Computed values

compound & space group & system & functional & remark & result & observed \\
\hline
SnSi5 & P3m1 & neutral V_Si defect (site 5 of 5), periodic cell with 24 atoms & r2SCAN+rVV10 & - & calculated occupied-unoccupied gap 0.000 eV & - \\
KMo3Te3 & P63/m & - & DFT-HSE06 & - & calculated occupied-unoccupied gap 0.000 eV & - \\
rutile-type vanadium difluoride & - & - & DFT-HSE06 & - & calculated electronic band gap 3.10 eV & - \\
HfTiSi4 & Amm2 & neutral V_Si defect (site 2 of 4), 30-atom cell, μi = μi(pure element) & rev-vdW-DF2 & doubtful: it includes the strain energy of another functional's geometry & E_form 0.68 eV & - \\
Hf4TiSe10 & C2/m & 2D form, 2-layer slab & r2SCAN+D3(BJ) & - & cleavage energy 0.37 J m-2 & - \\
tellurium & P4/mmm & - & DFT-PBEsol & - & electronic DOS in a window of about ±0.4 eV centered on the Fermi energy 0.570 states/eV per atom & - \\
zinc silicon nitride & R-3m & (11-20) slab, film thickness 4.2 Å & SevenNet-0+D3(BJ) (machine-learned potential) & - & surface formation energy 2.63 J m-2 & - \\
GaAlP2 & R3m & (11-20) surface, 5.8 Å film & DFT-PBEsol & - & mean distance to the closest neighbouring atom 2.338 angstrom; separation of the film's two opposite outermost atomic planes 4.261 angstrom; smallest interatomic separation 2.318 angstrom & - \\
GeSi3 & R3m & (11-20) surface, 9.7 Å film, hydrogen-capped & HSE06@PBE & - & calculated electronic band gap 1.65 eV & - \\
hafnium silicon selenide & P4/nmm & (1 0 0) slab, film thickness 3.6 Å & DFT-r2SCAN & - & valence band maximum below the vacuum level 5.00 eV & - \\
Y8Cl7F & - & 2D form & DFT-PBEsol & doubtful: it includes the strain energy of another functional's geometry & ΔEf -1.63 eV atom⁻¹ & - \\
α-cristobalite silicon(IV) oxide & P41212 & - & PBE+D3(BJ) & - & calculated electronic band gap 5.53 eV & SiO2 (phase not stated): band gap = 9.0 eV (indirect) \\